First-principles data

With HSEsol, we obtain for IrPTe (space group Pbca, #61) a formation energy of -0.7 eV/atom.
Calculations on Bi3SbS6 (space group R3, #146) with r²SCAN+rVV10 yield a magnetic moment of 0.0 μB/atom.
With r²SCANh, we obtain for SnTi2Mn3O12 (space group Cmm2, #35) a magnetic moment of 0.2 μB/atom.
Calculations on ordered AgInTe1.5Se0.5 (space group C2, #5) (temperature: 300) with HSE06 yield a lattice thermal conductivity in its best direction at 300 K by the Boltzmann equation in HSE06 of 1.69 W/(m K), a mean lattice thermal conductivity with one isotope of each element at 300 K by the Boltzmann equation in HSE06 of 1.63 W/(m K), a share of the heat-carrying phonons' scattering that is by four-phonon collisions at 300 K by the Boltzmann equation in HSE06 of 23.4 %, a free path beyond which half of the heat is carried at 300 K by the Boltzmann equation in HSE06 of 109.7 nm, a lattice thermal conductivity along a at 300 K by the Boltzmann equation in HSE06 of 1.68 W/(m K) and a lattice thermal conductivity along b at 300 K by the Boltzmann equation in HSE06 of 1.60 W/(m K).
Calculations on Al2CuRbTe4 (space group Ama2, #40) with r²SCAN+rVV10 yield a volume of 32 Å³/atom.
Calculations on TiCaLi2O4 (space group I-42m, #121) with r2SCAN yield a shear modulus of 37 GPa and a Young's modulus of 97 GPa.
With r²SCAN+rVV10, we obtain for Sn2SbS2I3 (space group Cmc2_1, #36) a computed least direct gap of 1.01 eV. In the lab, Sn2SbS2I3 (orthorhombic, Cmcm) shows a band gap of 1.65 eV.
With r2SCAN, we obtain for TiSiS (space group P4/nmm, #129) (spin-orbit: if heavy) a phonon-limited resistivity at 300 K along the best direction of 20.62 μΩ cm, a ratio of the highest to the lowest resistivity by direction of 6.90, a phonon-limited resistivity at 77 K by Ziman's formula in r2SCAN, with any correction for spin-orbit coupling of 1.77 μΩ cm, a rise of the phonon-limited resistivity with temperature at 300 K in r2SCAN, with any correction for spin-orbit coupling of 0.424 % per K, a Drude lifetime of the electrons at 300 K in r2SCAN, with any correction for spin-orbit coupling of 32.7 fs and a plasma energy in r2SCAN, with any correction for spin-orbit coupling of 2.28 eV.
With r²SCAN+U, we obtain for PtWO4 (space group P-1) a formation energy of -1.5 eV/atom.
With r2SCAN, we obtain for Li3B4C4 (space group P2/m, #10) a volume of 8 Å³/atom.
With r2SCAN, we obtain for V3MoN4 (space group P-4m2) a largest atomic moment of 1.24 μB, a magnetisation of 0.00 T and a size of the spin polarisation at Fermi level of 0.00 %.
With HSE06, we obtain for Ta2O3Br3 (space group Amm2, #38) a magnetic moment of 0.0 μB/atom.